DFT results

At the r2SCAN level, LaIr3Ge2 [Imma] shows a computed band gap of 0.00 eV.
According to G0W0 with spin-orbit coupling, AgIn4AlSe8 [P-42m] has a computed band gap of 1.55 eV.